compound  symmetry  case  method  remark  result
Sc2Zr2N3  C2/m  -  DFT (r2SCAN)  -  magnetization M 0.00 μB/atom
Bi7CrRu16O48  P-31m  -  DFT (r2SCAN)  -  crystallographic density D_x 7.29 g/cm³; atomization energy per atom 4.75 eV atom⁻¹; total density of states (TDOS) at E_F 0.206 per eV per atom
LiLaCuGe2  I-4m2  (103) surface  DFT (r2SCAN)  on the LiGe side of (103), N next to La, H to Ge and Li  DFT-r2SCAN energy of side-by-side NH3 dissociation products -0.72 eV
La3B2N4  Immm  (121) surface  r2SCAN+rVV10  -  E_surf 1.32 J/m2
zinc-blende BePo  -  -  r2SCAN+rVV10  -  formation enthalpy -0.12 eV atom⁻¹
Ba2Ta2O7  Cmcm  (010) surface  DFT (r2SCAN)  -  ionisation energy 7.08 eV
Cu9Co3B8O24  P1  -  r2SCAN+U  -  formation enthalpy -1.71 eV atom⁻¹
Ca4GeN4  P21/c  cobalt interstitial defect (Co_i)  the study of a defect (r2SCAN, against HSE06's band edges)  -  ΔH_f of the defect at E_F = E_VBM + E_g/2 in its most favorable growth limit 1.79 eV; interstitial E_f at E_F = E_g/2 (elemental chemical potential) 1.69 eV
Ti3C2  C2/m  -  DFT (r2SCAN)  -  crystallographic density D_x 4.61 g/cm³; atomization energy per atom 6.68 eV atom⁻¹; total density of states (TDOS) at E_F 0.502 per eV per atom
CaAg2Zn3  P6/mmm  -  DFT (r2SCAN)  -  shear modulus 32 GPa; modulus of elasticity in tension 85 GPa
CsAg3Cu4Al8Te16  I-4  -  DFT (r2SCAN)  -  crystallographic density D_x 5.07 g/cm³; energy above the convex hull of competing phases 104 meV/atom; atomization energy per atom 3.21 eV atom⁻¹
Si3As4  I-42m  -  G0W0 from r2SCAN (with r2SCAN's spin-orbit coupling added)  -  theoretical spin-orbit-corrected G0W0 minimum direct gap 1.27 eV; smallest vertical gap minus band gap by single-shot GW including spin-orbit effects 0.37 eV
N2S4O2  P-1  -  evGW0  -  theoretical bandgap 4.40 eV
AcNbO4  I41/a  -  r2SCAN+rVV10  -  formation enthalpy -3.46 eV atom⁻¹
zinc-blende CdS  -  oxygen interstitial defect (O_i)  DFT (r2SCAN)  -  E_b of one added O atom -0.20 eV; relaxation volume Ω_rel of an interstitial oxygen atom 11.5 Å3; difference in total cell magnetic moment (with minus without one interstitial O atom) 0.00 μB
CaSnCl4  C2/m  -  HSE06+D3  -  theoretical E_g^dir 3.90 eV; bandgap calculated with spin–orbit coupling (SOC) 3.71 eV; crystallographic density D_x 2.97 g/cm³; energy above the convex hull of competing phases 61 meV/atom